{"compound": "YbH2O2Cl", "space_group": "P21/m", "system": "(010) surface, 7.0 Å film", "method": "r2SCAN+D3(BJ)", "remark": "4f levels left out", "E_vac − E_VBM [eV]": 7.46}
{"compound": "Ag2Cr2TiSe6", "space_group": "P-31m", "method": "HSEsol", "max. atomic spin moment ms [μ_B]": 3.164}
{"compound": "rock-salt GaTe", "system": "(110) facet, 4.1-Å-thick slab", "method": "DFT (LDA)", "remark": "doubtful: it includes the strain energy of another functional's geometry", "surface energy [J/m²]": 0.43}
{"compound": "Cr3C2", "space_group": "Cmcm", "system": "Ti substituting for Cr (site 2 of 2), 1 in 18", "method": "DFT (r2SCAN)", "energy of substitution [eV]": -1.50}
{"compound": "KNa2P", "space_group": "Fm-3m", "system": "(110) facet, 5.1-Å-thick slab", "method": "LAK", "conduction band minimum below the vacuum level [eV]": 2.03}
{"compound": "Ag2S2SeTe", "space_group": "Cmc21", "system": "(010) facet, 12.6-Å-thick slab", "method": "MS1", "remark": "doubtful: it includes the strain energy of another functional's geometry", "surface energy [J/m²]": -0.03}
{"compound": "GeSbTe3", "space_group": "R-3", "method": "HSE06+D3", "unit cell dimension a [Å]": 7.237, "c lattice constant [Å]": 21.63, "mass per unit volume [g/cc]": 5.861, "average distance from each atom to its closest neighbor [Å]": 2.648, "average spacing between neighboring layers [Å]": 7.209}
{"compound": "CsI3Yb", "space_group": "Pnma", "system": "(100) facet, 8.6-Å-thick slab", "method": "DFT (r2SCAN)", "average distance from each atom to its closest neighbor [Å]": 3.186, "z_max − z_min of the slab's atomic positions [Å]": 7.865, "shortest nearest-neighbor distance [Å]": 2.978}
{"compound": "As2BaMg2", "space_group": "I4/mmm", "system": "(100) facet, 17.2-Å-thick slab", "method": "DFT (LDA)", "conduction band minimum below the vacuum level [eV]": 3.60}
{"compound": "AuInZr", "space_group": "P63mc", "system": "(11-20) facet, 6.9-Å-thick slab", "method": "DFT (r2SCAN)", "density of states within about 0.2 eV of the Fermi energy [states/eV per atom]": 0.875}
{"compound": "Hf4SSe", "space_group": "P-6m2", "system": "Ti dopant on a Hf site (Ti_Hf) (3-fold site), 1/16 substitution", "method": "r2SCAN+SOC", "density of states within about 0.4 eV of the Fermi energy [states/eV per atom]": 0.472}
{"compound": "ZrSn2Se6", "space_group": "R-3", "system": "sheet, 1 layer", "method": "rVV10", "E_vac − E_VBM [eV]": 6.20}
{"compound": "Pd3Zr", "space_group": "I4/mmm", "method": "EAM (force field)", "Hill-averaged shear modulus GH [GPa]": 24.08, "Young's modulus (Voigt–Reuss–Hill average) [GPa]": 68.80, "elastic constant C11 [GPa]": 167.2, "elastic constant C12 [GPa]": 155.6, "elastic constant C13 [GPa]": 155.1, "elastic constant C33 [GPa]": 177.6}
{"compound": "Hf2Se6Zr", "system": "neutral Se vacancy defect (Vac_Se) (next to 3 Hf) in a sheet, supercell size: 27 atoms", "method": "DFT (r2SCAN)", "geometric thickness (center to center of the outermost atoms) [Å]": 3.311, "average outward movement of the atoms coordinating the defect site [Å]": 0.339, "maximum atomic displacement in the host lattice [Å]": 0.341}
{"compound": "SbSc5Te4", "space_group": "I4/m", "system": "Se dopant on a Te site (Se_Te), 1/12 substitution", "method": "DFT (r2SCAN)", "energy of substitution [eV]": -1.02}
{"compound": "Co2Ga3Ni", "space_group": "P4/mmm", "system": "(110) facet, 7.9-Å-thick slab", "method": "DFT (r2SCAN)", "calculated bandgap [eV]": 0.00}
{"compound": "O6SrW2", "space_group": "C2/m", "system": "(010) facet, 4.4-Å-thick slab", "method": "DFT (LDA)", "remark": "doubtful: it includes the strain energy of another functional's geometry", "surface energy [J/m²]": 1.37}
{"compound": "CoIr2Pt", "space_group": "R3m", "system": "(11-20) facet, 4.0-Å-thick slab", "method": "DFT (PBEsol)", "average distance from each atom to its closest neighbor [Å]": 2.490, "z_max − z_min of the slab's atomic positions [Å]": 2.654, "shortest nearest-neighbor distance [Å]": 2.283}
{"compound": "AlFe2LaO6", "space_group": "Imm2", "method": "CHGNet 0.3.0 (machine-learned potential)", "frequency of the lowest Γ-point optical mode (negative values denote imaginary frequencies) [cm^-1]": 97.74}
{"compound": "Ag4Mg8Y", "space_group": "C2/m", "method": "hybrid DFT (HSE06)", "density of states within about 0.4 eV of the Fermi energy [states/eV per atom]": 0.423}
{"compound": "BaLa2ZnS5", "space_group": "I4/mcm", "system": "Y substituting for La, 1 in 8", "method": "vdW-DF2", "remark": "doubtful: it includes the strain energy of another functional's geometry", "energy of substitution [eV]": 0.61}
{"compound": "B2CW2", "space_group": "Imm2", "method": "RPA@r2SCAN", "remark": "doubtful: the cell and its end members may not have kept one structure", "excess enthalpy over a mechanical mixture of Imm2 W2B3 and Imm2 W2C3 [meV per atom]": 239.9}
{"compound": "inverse Heusler CoFe2Ge", "system": "Ni dopant on a Co site (Ni_Co), 1/8 substitution", "method": "DFT (PBEsol)", "energy of substitution [eV]": 0.11}
{"compound": "BiIrSb", "space_group": "P21/c", "method": "r2SCAN+D3(BJ)-ATM", "volume per atom [Å^3/atom]": 23.5}